Calculated properties

| Crystal | Case | Method | Remark | Result |
|---|---|---|---|---|
| a free-standing (010) film of 6 cation layers cut from antipolar orthorhombic (Pbca) Hf0.5Zr0.5O2 | indexed on a 10.0 × 5.2 × 5.1 Å cell, Hf and Zr in alternate planes, with 2 × (O replaced by 2 F) on each face per 51 Å² cell | one-shot HSE06 on r²SCAN+rVV10 orbitals and geometries | not checked against measurements; the bare film is only metastable | reaction energy relative to the bare film per O replaced by 2 F, consuming HF and releasing H2O (negative if favorable) -2.789 eV; change in ionization potential relative to the bare film (from the bulk VBM, averaged over both surfaces) -0.33 eV |
| freestanding HfO2 membrane with (100) faces and 6 cation layers, derived from the antipolar orthorhombic Pbca polymorph | indexed on a 10.0 × 5.2 × 5.0 Å cell, with 1 × (O added as a peroxide) on each face per 26 Å² cell | r²SCAN on r²SCAN+rVV10 geometries | not checked against measurements; the bare film is only metastable | oxygen adsorption energy E_ads per adatom in the peroxo configuration, with respect to the clean film and O2 (exothermic if negative) 0.092 eV |
| unsupported (101) nanosheet comprising 8 cationic layers of orthorhombic Pca21-ZrO2 | polar axis c, with 1 × (O added as a peroxide) on each face per 37 Å² cell | PBEsol on r²SCAN+rVV10 geometries | not checked against measurements; includes the effect of the field from its faces' net charge; the bare film is only metastable; it may have no barrier to the lower form; only metastable | oxygen adsorption energy E_ads per adatom in the peroxo configuration, with respect to the clean film and O2 (exothermic if negative) -0.059 eV |
| freestanding Al2O3 thin film with (001) surfaces and 6 cation layers derived from the bulk θ structure (C2/m) | indexed on a 11.8 × 2.9 × 5.6 Å cell, 2×1 cell, with 1 NH3 taken up on each face per 34 Å² cell | one-shot HSE06 on r²SCAN+rVV10 orbitals and geometries | not checked against measurements | ΔE per adsorbed NH3 with respect to the clean film (negative when adsorption is favored) -1.558 eV |